Simulation summary

Al(335) slab in Fm-3m, unreconstructed (111) vicinal
functional: RPBE on rescaled PBEsol geometries
remark: not checked against measurements
work function: 4.08 eV
lab value: Al (fcc, Fm-3m): work function 4.08 eV

nickel silicide (Ni2Si) in Pnma, (012) slab, outer planes as cut: Si/Si/Ni/Ni at depths of 0.0/0.1/0.4/0.5 Å, axes: 5.0 × 3.7 × 7.0 Å
functional: rev-vdW-DF2
remark: not checked against measurements
work function: 5.11 eV
lab value: Ni2Si (Pnma): work function 4.94 eV